ZnRh2Nb(100) (space group I4/mmm), 8.1 Å thick
functional: r2SCAN meta-GGA
E_vac − EF: 4.50 eV

Zn4ScLa3 (space group P4/mmm), Zr_Sc, 1 out of 4
functional: r2SCAN meta-GGA
average DOS within approximately ±0.4 eV of the Fermi level: 0.921 states/eV per atom

ZnAl2Ga2RuSc3 (space group Amm2)
functional: HISS
calculated band gap: 0.00 eV

CaY8 (space group I4/mmm), neutral Y vacancy (next to 2 Ca and 10 Y), 27-atom cell, Y-rich
functional: HSE06 hybrid DFT
remark: doubtful: it includes the strain energy of another functional's geometry
formation enthalpy: 1.37 eV